First-principles data

According to DD-PBE0 on HSE06 geometries, the B_Si–Ni_i pair in Si-I (charge 0, spin 1/2, about Cs symmetry, nucleus: Si with 4 Si at 2.35 to 2.38 Å, 4.4 Å from the atom with the most spin, mean of 2 alike) (remark: another electronic state than HSE06's; the isotropic part lacks core polarization) has an isotropic part of the ²⁹Si hyperfine tensor of 1.66 MHz and a ²⁹Si dipolar hyperfine coupling T (A∥ = a_iso + 2T) of 0.19 MHz.
According to DD-PBE0 on HSE06 geometries, the S_C–V_C pair in 4H-SiC (P6_3mc) (4H polytype, charge +1, spin 1/2, on the hexagonal site of C and the quasi-cubic site of C, about Cs symmetry, nucleus: Si with 4 C at 1.88 to 1.91 Å, 3.1 Å from the atom with the most spin, mean of 2 alike) (remark: the isotropic part lacks core polarization) has an isotropic part of the ²⁹Si hyperfine tensor of -9.57 MHz and a ²⁹Si dipolar hyperfine coupling T (A∥ = a_iso + 2T) of -0.90 MHz.
At the hybrid DFT (HSE06) level, Rh_Si in β-Si3N4 (charge 0, spin 1/2, about Cs symmetry, nucleus: Si with 4 N at 1.69 to 1.74 Å, 3.13 Å from the atom with the most spin, mean of 2 alike) (remark: the isotropic part lacks core polarization) shows an isotropic part of the ²⁹Si hyperfine tensor of -20.7 MHz and a ²⁹Si dipolar hyperfine coupling T (A∥ = a_iso + 2T) of -1.74 MHz.